DFT results

- BiMg8 (I4/mmm): r2SCAN N(E) within ~0.4 eV of E_F 0.376 states/eV per atom
- Sc6SiSe3S2 (C2/m), (0 1 0) facet, film 16.8 angstroms in thickness: r2SCAN mean nearest-neighbour distance 2.618 Å, slab thickness d between the centres of the outermost atoms 15.47 Å, min. internuclear distance 2.503 Å
- SnMgKCsS4 (I222): GAM average volume per atom 30 Å³ per atom
- Ni2WTi3 (P4/mmm), (1 1 0) facet, film 4.4 angstroms in thickness: PBEsol electron work function 4.2 eV